Calculated properties

According to DFT-r2SCAN, Mn3ZnGa4 (P4/mmm) has a net magnetization of 0.00 μB/atom.

According to DFT-r2SCAN, ScPt5 (Cmmm) has a net magnetization of 0.00 μB/atom.